Li7Mg (P-6m2), Ag substituting for Mg, 1 in 6 / PBE+D4 / density of electronic states g(E) within roughly 0.4 eV on either side of the Fermi level 0.430 states/eV per atom
B2 RuAl, Nb_Al defect, Nb doping level: 25% / rSCAN / density of electronic states g(E) within roughly 0.4 eV on either side of the Fermi level 0.501 states/eV per atom
Ni₂CoRu (Cm) / DFT-PBEsol / density of electronic states g(E) within roughly 0.4 eV on either side of the Fermi level 1.464 states/eV per atom / spin polarization near the Fermi level -24.58 % / highest spin moment of any atom 1.396 μ_B
α-PdBi₂, Sn_Bi defect (3-fold site), Sn doping level: 4.17% / DFT-r2SCAN / density of electronic states g(E) within roughly 0.4 eV on either side of the Fermi level 0.409 states/eV per atom
ordered Ta₀.₂₅Nb₀.₇₅N (Fmm2) / DFT-PBE / density of electronic states g(E) within roughly 0.4 eV on either side of the Fermi level 0.111 states/eV per atom
MoTaSSe₃ (P3m1), +1% biaxial strain in the (0001) plane / PBE+SOC (remark: doubtful) / density of electronic states g(E) within roughly 0.4 eV on either side of the Fermi level 0.371 states/eV per atom
B4N3As (Pmm2), Ge substituting for B (next to 4 N), 6.25% Ge / MS2 (remark: doubtful) / density of electronic states g(E) within roughly 0.4 eV on either side of the Fermi level 0.067 states/eV per atom
NiCo₃Si₈ (Pm3̄m) / DFT-PBE (remark: doubtful) / density of electronic states g(E) within roughly 0.4 eV on either side of the Fermi level 0.289 states/eV per atom
Ni₃Co₄Fe₇ (P4/mmm), Mn_Fe defect (site 1 of 4), Mn doping level: 14.3% / DFT-r2SCAN / density of electronic states g(E) within roughly 0.4 eV on either side of the Fermi level 0.602 states/eV per atom / spin polarization near the Fermi level -55.88 % / cell spin magnetic moment 31.3 μ_B / highest spin moment of any atom 3.517 μ_B
C15b Laves phase SnCu₄Mg, neutral Nᵢ defect, 24-atom simulation cell / DFT-PBEsol / density of electronic states g(E) within roughly 0.4 eV on either side of the Fermi level 0.237 states/eV per atom
Al₃Ni (C2/m) / vdW-DF-cx / density of electronic states g(E) within roughly 0.4 eV on either side of the Fermi level 0.348 states/eV per atom
ordered ThAs₀.₂₅P₀.₇₅ (Im3̄m) / DFT-PBEsol / density of electronic states g(E) within roughly 0.4 eV on either side of the Fermi level 0.664 states/eV per atom